First-principles data

1. an O dangling bond (backed by two Al) with added H near the interface of amorphous Al2O3 on monolayer WSe2, 1.5 Å into the amorphous Al2O3 from interface 1: r2SCAN+rVV10 (remark: one site in one model; this method missed its lab check) O-H bond length (charge state 0) 0.960 Å, harmonic O-H stretch wavenumber (charge state 0) 3823 cm-1, anharmonic O-H stretch wavenumber (charge state 0) 3647 cm-1, harmonic O-D stretch wavenumber (charge state 0) 2783 cm-1, anharmonic O-D stretch wavenumber (charge state 0) 2690 cm-1
2. monoclinic hafnium(IV) oxide [P21/c], Nb-S pair (Nb_{Hf}–S_{O}), charge 0, spin 1/2, on the O site with 3 Hf at a mean 2.08 Å, about C1 symmetry, nucleus: O with 2 Hf at 2.07 to 2.08 Å and 1 Nb at 2.09 Å, 2.09 Å from the atom with the most spin: PBEsol on HSE06 geometries (remark: the sign means little, as η is near 1) quadrupole coupling eQVzz/h of ¹⁷O 2.00 MHz
3. hexagonal La2O3 [P-3m1], Ge on La's site next to interstitial H, charge +1, spin 1/2, about Cs symmetry, nucleus: O with 1 Ge at 1.88 Å and 3 La at 2.52 to 2.60 Å, 1.88 Å from the atom with the most spin: DD-PBE0 on HSE06 geometries (remark: this charge is never the stable one) isotropic ¹⁷O hyperfine coupling a -87.8 MHz, axial ¹⁷O hyperfine coupling b (A∥ = a + 2b) -18.0 MHz, quadrupole coupling eQVzz/h of ¹⁷O -4.83 MHz, net spin on the atom (in its Voronoi cell) 0.122 electrons
4. amorphous SiO2 with 4.1 OH per nm², band of the bend of OH bonded to Si (the highest in wavenumber of 3 such; one mode per cell) at the reacting site before the step O-H* + SiMe3(NC4H8) → O-SiMe2(NC4H8)* + CH4, 1.5 nm² cell: GGA-PBEsol (remark: not checked against measurements; one small patch, and a learned potential made the glass; rough, from few k-points) infrared intensity (per cell, summed over both in-plane directions) 210 km/mol
5. β-ZrF4(100) plus one ZrF4 formula unit, reaction Zr(OH)2* + 2 F* → ZrF2(OH)2(g) at the added Zr atom (originally bonded to 6 F), 1.54 nm² slab cell: ωB97M-V//r2SCAN+rVV10 (remark: not checked against measurements) desorption energy of the etch product 2.66 eV
6. amorphous phase of In-Ga-Zn-O with 2:1:2 cation stoichiometry, O atom (bonded to 2 In and 1 Zn; to 3 In and 1 Zn without the defect; 2.66 Å from the defect) at an O vacancy (charge +2; the missing O was bonded to 1 In, 1 Ga and 2 Zn; nearest metals Ga at 2.1 Å, Zn at 2.4 Å, In at 2.6 Å, Zn at 2.8 Å and In at 3.1 Å): r²SCAN (remark: such values missed their lab check; a learned potential made the glass; includes a lasting rearrangement of the glass) quadrupole coupling C_Q of ¹⁷O 4.20 MHz, field-gradient asymmetry η 0.59
7. amorphous In-Ga-O with In:Ga = 1:1, In atom (bonded to 6 O; 2.66 Å from the defect) at an O vacancy (charge +2; the missing O was bonded to 1 In and 3 Ga; nearest metals Ga at 2.2 Å, Ga at 2.3 Å, Ga at 2.3 Å, In at 2.7 Å and Ga at 3.0 Å): HSE06 on r2SCAN geometries (remark: such values missed their lab check, which had only other elements; a learned potential made the glass) quadrupole coupling C_Q of ¹¹⁵In 285 MHz
8. amorphous In-Zn-O with In:Zn = 1:3, Zn atom (neighbours O at 1.99, 2.01 and 2.06 Å; H at 1.56 Å; nearest metal Zn at 2.88 Å; 1.56 Å from the defect) at interstitial H (charge -1; as H on metal; nearest metals Zn at 1.6 Å, Zn at 2.4 Å, Zn at 2.4 Å, Zn at 2.7 Å and Zn at 3.2 Å): r²SCAN (remark: not checked against measurements; a learned potential made the glass; usually not the lowest form at this charge; includes a lasting rearrangement of the glass; without the cell's charged background, about 0.2 eV higher per unit of positive charge; with the core hole its sign may differ) initial-state Zn 1s binding-energy shift (relative to its element's mean in the defect-free film) 0.67 eV, initial-state Zn 1s binding-energy shift (relative to the same atom without the defect) 0.32 eV
9. rhombohedral YOF [R-3m], Li on Y's site, with the pure elements as reservoirs: r2SCAN with HSE06 band edges (remark: not checked against measurements) formation energy with Fermi level in mid gap 6.02 eV, most stable charge with Fermi level in mid gap -2 e
10. one Sc interstitial in porous carbon-doped oxide (SiCOH) with a methyl-to-Si ratio of 2/3, defect charge +2, energetically preferred site of each cell, arithmetic mean over cells: r²SCAN (remark: this method missed its lab check; the glass is a bond-switching model) distance from Sc to its nearest atom 2.28 Å
11. LaLuO3 crystallized in a perovskite lattice, P21/c film in (111) orientation, strained +2% along both in-plane directions: DD-PBE0 on r2SCAN+rVV10 geometries (remark: not checked against measurements; 4f levels left out) calculated band gap 6.94 eV
12. the reaction SiHCl* → SiH* + Cl* on Si/Ti-terminated C54-TiSi2(131) (axes a < b < c): optB88-vdW//rev-vdW-DF2 (remark: the same calculation in rev-vdW-DF2 missed its lab check; the saddle has no imaginary mode on a rigid slab) activation barrier from the adsorbed reactant 0.00 eV
13. individual aluminum atom adsorbed on the (110) surface of molybdenum under an equibiaxial compressive strain of 3%: transition-state theory on r2SCAN+rVV10 (remark: not checked against measurements) rate per path of hopping in the easiest direction (25 °C) 24000 s⁻¹, rate per path of hopping in the easiest direction (100 °C) 1.1e+06 s⁻¹, rate per path of hopping in the easiest direction (250 °C) 8.8e+07 s⁻¹, rate per path of hopping in the easiest direction (400 °C) 9.9e+08 s⁻¹
14. a single Au adatom on Cu(110): transition-state theory on r2SCAN+rVV10 (remark: this method missed its lab check on barriers) rate per path of hopping in the easiest direction (25 °C) 180000 s⁻¹, rate per path of hopping in the easiest direction (100 °C) 4.3e+06 s⁻¹, rate per path of hopping in the easiest direction (250 °C) 1.7e+08 s⁻¹, rate per path of hopping in the easiest direction (400 °C) 1.3e+09 s⁻¹
15. interstitial hydrogen near the interface between amorphous La2O3 and the underlying amorphous HfO2, on the a-La2O3 side, 6.3 Å from interface 2, bonds: 1 O at charge +1, 4 La at charge -1: HISS (remark: one site in one model; its depth differs with its charge; the same calculation in HSE06 missed its lab check) transition level above valence band of amorphous La2O3 (+1/-1) 3.68 eV
16. C on Si's site near the interface of nitrided SiO2 on the polar faces of 4H-SiC, nitrided SiO2/4H-SiC(000-1) interface 2 (C face), 1.9 Å into the a-SiO2, site coordinated by 4 O: HSE (remark: one site in one model; its rebonding leaves an atom further out short of a bond; involves a charge that breaks a bond of the interface's own; this method missed its lab check) isotropic C-13 hyperfine coupling of the atom with the most spin (charge state -1) 114.3 MHz